Calculated properties

Formula & System & Theory & Remark & V$_{built}$-in (top-electrode minus bottom-electrode electron barrier, zero electric displacement) [V] \\
\hline
short-circuited Al/PbZr$_{0.5}$Ti$_{0.5}$O$_{3}$/Al heterostructure (tetragonal P4mm film, all layers (001)-oriented) & 16 cation planes thick, ending in (Zr,Ti)O2 below and PbO above, ordered alloy, fcc Al strained to fit the film, abrupt single-domain model & LDA on r²SCAN+rVV10 geometries & not checked against measurements; an electrode reconstructed; carriers spilled into the film in r2SCAN+rVV10, so barriers and fields reflect a pinned band edge, not the interface; such voltages were far off in lab checks, mostly with the wrong sign & 0.67 \\
shorted capacitor of wurtzite Al0.67Sc0.33N (0001) on Pt(111) and under Nb-ended NbN(111) & 8 cation planes thick, ordered alloy with zigzag chains of the rarer cation, fcc Pt and rock-salt NbN strained to fit the film, abrupt single-domain model & LDA on r²SCAN+rVV10 geometries & not checked against measurements; the top electrode is strained by up to 5.0%; a band edge is near the Fermi level in r2SCAN+rVV10, so carriers may spill into the film; such voltages were far off in lab checks, mostly with the wrong sign & -1.08 \\